When Be2ZnSe2Te (I-4m2) is calculated with PBEsol, the formation energy from the elements is -0.58 eV/atom.